We ran DFT (PBEsol) on ThAl2 (P6/mmm) and found that its shear elastic modulus is 62 GPa and its elastic modulus (E) is 151 GPa. When Li4YMgP3 (R3m) is calculated with r2SCAN+rVV10, the shear elastic modulus is 51 GPa and the elastic modulus (E) is 119 GPa. We ran r2SCAN+U on K3Ni2SbO6 (P6322, hexagonal) and found that its shear elastic modulus is 61 GPa and its elastic modulus (E) is 155 GPa. When Sc2InP (P63/mmc) is calculated with DFT (r2SCAN), the shear elastic modulus is 45 GPa and the elastic modulus (E) is 111 GPa. We ran DFT (r2SCAN) on TlIn2S4 (Fd-3m, cubic) and found that its shear elastic modulus is 11 GPa and its elastic modulus (E) is 32 GPa. When FeAl3Si2 (Pbcn) is calculated with DFT (r2SCAN), the shear elastic modulus is 90 GPa and the elastic modulus (E) is 217 GPa. When BiSb2Te3 (P-3m1, trigonal) is calculated with r2SCAN+rVV10, the shear elastic modulus is 21 GPa and the elastic modulus (E) is 52 GPa. When ScCoB2 (Cmcm, orthorhombic) is calculated with DFT (PBEsol), the shear elastic modulus is 152 GPa and the elastic modulus (E) is 371 GPa.